Calculated properties

Formula	Symmetry	System	observed	Method	Remark	Surface energy γ [J/m²]
tetragonal V3Cr5	P4/mmm	(110)-oriented surface, film 8.1 angstroms in thickness	-	r2SCAN meta-GGA	-	3.3
kotulskite (PdTe)	P63/mmc	(10-10)-oriented surface, film 7.2 angstroms in thickness	-	SOGGA	-	0.6
Y5Bi4Se	I4/m	(100) surface, 19.4 Å film	-	HSE06 hybrid DFT	doubtful: it includes the strain energy of another functional's geometry	0.7
rhombohedral Sc4Pd2Al	R-3m	(0001)-oriented surface, film 22.0 angstroms in thickness	-	r2SCAN meta-GGA	-	1.0
hexagonal Ru2CoCu	P-6m2	(11-20)-oriented surface, film 6.5 angstroms in thickness	-	PET-OMat-S (machine-learned potential)	-	2.4
Ti2FeIr	P4/mmm	(110) surface, 8.4 Å film	-	PET-OMat-S (machine-learned potential)	-	2.0
trigonal TiWN2	P3m1	(11-20)-oriented surface, film 6.1 angstroms in thickness	-	HSEsol	doubtful: it includes the strain energy of another functional's geometry	1.4
tetragonal Ti2NbCN2	I4mm	(110)-oriented surface, film 8.6 angstroms in thickness	-	HSE12+SOC	doubtful: it includes the strain energy of another functional's geometry	1.5
tetragonal Ba2Se3	I41md	(110)-oriented surface, film 12.8 angstroms in thickness	-	PET-MAD-S 1.6+D3(BJ) (machine-learned potential)	-	0.5
orthorhombic Sr2InAs2	Cmc21	(100)-oriented surface, film 6.5 angstroms in thickness	-	r2SCAN meta-GGA	doubtful: it includes the strain energy of another functional's geometry	0.6
fcc Ag	-	(311)-oriented surface, film 4.9 angstroms in thickness	Ag (Fm-3m): mean surface energy 1.14 J/m²	HSE06 hybrid DFT	doubtful: it includes the strain energy of another functional's geometry	0.9
rhombohedral ZnPbF6	R-3	(10-10)-oriented surface, film 4.6 angstroms in thickness	-	DFT-LDA	doubtful: it includes the strain energy of another functional's geometry	0.7
BaAg2SiSe2Te2	Fmm2	(110) surface, 14.5 Å film	-	SCAN	doubtful: it includes the strain energy of another functional's geometry	0.2
monoclinic La4N2SSe2	C2/m	(010)-oriented surface, film 8.0 angstroms in thickness	-	r2SCAN meta-GGA	-	1.0
W2CoNi	C2/m	(010) surface, 8.3 Å film	-	HSE06 hybrid DFT	doubtful: it includes the strain energy of another functional's geometry	2.6
orthorhombic PbHg4Se5	Imm2	(100)-oriented surface, film 8.8 angstroms in thickness	-	HSE06 hybrid DFT	-	0.1